DFT results

r2SCAN meta-GGA gives GeSiC (I$\bar{4}$m2, no. 119) a volume of 14 Å³/atom.

PET-OMAD-S (machine-learned potential) gives KHSe (Cc, no. 9) (remark: without LO-TO splitting) a highest zone-center phonon frequency of 2289 cm-1.

r2SCAN meta-GGA gives Zr$_4$HfAlN$_6$ (C2/m, no. 12) (-0.5% biaxial strain in the (001) plane) a longest distance from Zr to its first shell of neighbours of 2.477 Å and a strain normal to the (001) plane of 0.321 %.

r2SCAN meta-GGA predicts that CaCu$_4$SbAs (Cmmm, no. 65) has a reflectance at 589 nm of 52.28 %, a refractive index at 589 nm of 3.504, an extinction coefficient at 589 nm of 3.014, a refractive index at 193 nm of 1.542 and an extinction coefficient at 193 nm of 1.980.